Calculated properties

compound	space group	system	theory	remark	result
La2O	P63mc	-	MACE-MPA-0 (machine-learned potential)	-	volume 24.2 Å³/atom
Ag2ZnSnTe4	I-4	+2.25% (001) biaxial strain	PET-OMat-S (machine-learned potential)	-	energy relative to the unstrained cell 4.126 meV/atom; mean in-plane stress, positive in tension 0.866 GPa
ordered Cs0.5Rb0.5MgP	P4mm	-	PET-MAD-S 1.6 (machine-learned potential)	-	elastic constant C44 14.75 GPa; Poisson's ratio (Hill average) 0.179; longitudinal speed of sound in a polycrystal 3.929 km/s; transverse speed of sound in a polycrystal 2.456 km/s; elastic Debye temperature 265.4 K
Na3Nb2BiO9	P-3m1	-	LAK	doubtful	hole mass (harmonic mean over directions) 1.556 m_e
Hf2CrIn	P4/mmm	+2.4% uniaxial strain along [100], other dimensions held	r2SCAN meta-GGA	-	mean distance to the nearest neighbour 2.870 Å; shortest distance from Cr to its first shell of neighbours 2.801 Å; longest distance from Cr to its first shell of neighbours 2.801 Å
BaBeGeO4	Cm	-	DFT (PBEsol)	-	lowest optical phonon at the zone centre (negative if imaginary) -49.60 cm⁻¹; mean electronic relative permittivity 3.240; long-wavelength refractive index (mean over directions) 1.800
BeZn2HgTe4	P-42m	-	r2SCAN meta-GGA	doubtful	electron effective mass 0.15 m_e
In6WO12	R-3	(0001) plane strained biaxially by +3%, remaining dimensions unchanged	r2SCAN meta-GGA	-	mean distance to the nearest neighbour 2.058 Å; shortest distance from W to its first shell of neighbours 1.942 Å; longest distance from W to its first shell of neighbours 1.942 Å
AlPTe3Se	P1	-	HSE06 hybrid DFT	-	lattice constant a 6.197 Å; lattice constant b 6.344 Å; lattice constant c 6.583 Å; density 4.422 g/cm³; mean distance to the nearest neighbour 2.379 Å; mean distance from Al to its 4 nearest neighbours 2.581 Å
Hf2GaC	R-3m	-	r2SCAN+SOC	doubtful: it includes the strain energy of another functional's geometry	formation energy -0.85 eV/atom
BiGaS3	P21/m	-	HSE06 hybrid DFT	-	computed band gap 2.15 eV
chalcopyrite CuBS2	-	+2.25% (100) biaxial strain	r2SCAN meta-GGA	without LO-TO splitting	highest zone-center phonon 634 cm-1
Hf2PtAl3	Cmmm	-	PET-OMat-S (machine-learned potential)	-	formation energy -0.63 eV/atom
Ag2MgGeSeTe3	Cm	-	r2SCAN meta-GGA	-	density 5.293 g/cm³; mean distance to the nearest neighbour 2.573 Å; lattice constant a 8.740 Å; lattice constant b 8.845 Å; lattice constant c 7.621 Å; β of the conventional cell 124.4 °
CaPdGa2Si	I4mm	-	DFT (PBEsol)	-	density of states within about 0.2 eV of the Fermi level 0.341 states/eV per atom
PdNi2Sn4	R-3m	P = 16 GPa	r2SCAN meta-GGA	-	change in volume -10.40 %
Al7P5As2	R3m	-	HSE06 hybrid DFT	doubtful: it includes the strain energy of another functional's geometry	formation energy -0.70 eV/atom
Sc2ZnAl	P4/mmm	(110) plane strained biaxially by +3%, remaining dimensions unchanged	DFT-LDA	-	density of states within about 0.2 eV of the Fermi level 0.703 states/eV per atom; mean Fermi velocity 3.297 10⁵ m/s
CoGe2	Cmce	+1.5% biaxial strain in the (100) plane	vdW-DF3-opt2	-	density of states within about 0.4 eV of the Fermi level 0.491 states/eV per atom
GeSb4Se7	P-3m1	-	r2SCAN+rVV10	without LO-TO splitting	highest zone-center phonon 212 cm-1
Li4SO3H4	Pm	-	HSE06 hybrid DFT	doubtful: the cell and its end members may not have kept one structure	energy of mixing from LiOH and LiSH in the Ama2 structure 37.76 meV/atom
ScMoN3	Ama2	+3% (100) biaxial strain	DFT (PBEsol)	-	volume 13.3 Å³/atom
ZnNiSb2	P-3m1	-	r2SCAN meta-GGA	-	resistivity from phonons at 300 K (in the basal plane) 16.75 μΩ cm; resistivity from phonons at 300 K (along c) 22.69 μΩ cm; electron-phonon coupling constant λ 0.376; electrons' mean free path at 300 K 8.919 nm
PtSSe	C2/m	+1.2% (100) biaxial strain	rVV10	-	lowest optical phonon at the zone centre (negative if imaginary) 92.64 cm⁻¹
Cu3Au-type NbIr3	-	+3% axial strain in the [111] direction	DFT (PBEsol)	without LO-TO splitting	highest zone-center phonon 182 cm-1
CaF2-type CoSi2	-	sheared by +2.25% between the [110] and [001] axes	HSE06 hybrid DFT	-	density of states within about 0.2 eV of the Fermi level 0.259 states/eV per atom; mean Fermi velocity 9.685 10⁵ m/s; energy relative to the unstrained cell 1.999 meV/atom; shear stress 2.358 GPa
In7As3Sb4	R3m	-	DFT (PBEsol)	-	shear modulus (Hill average) 21.75 GPa; Young's modulus (Hill average) 56.55 GPa; elastic constant C11 79.61 GPa; elastic constant C12 33.18 GPa; elastic constant C13 27.80 GPa; elastic constant C33 86.95 GPa
LiZr3	Cmcm	-	optB88-vdW	-	formation energy 0.17 eV/atom
EuAg4Sb2	R-3m	-	LDA+U+SOC	-	density of states within about 0.2 eV of the Fermi level 0.192 states/eV per atom; largest spin moment on one atom 6.702 μB; largest orbital moment on one atom, in size 0.028 μB
ordered Si0.5Ge0.5	Pmma	-	r2SCAN meta-GGA	-	lattice constant a 3.921 Å; lattice constant b 3.926 Å; lattice constant c 5.544 Å; density 3.920 g/cm³; mean distance to the nearest neighbour 2.385 Å; shortest distance from Si to its first shell of neighbours 2.368 Å
NbPt2	Fd-3m	-	optB86b-vdW	-	computed band gap 0.00 eV
Ga2Al2N3P	P3m1	+1.6% biaxial strain in the (0001) plane	HSE12s	without LO-TO splitting	highest zone-center phonon 771 cm-1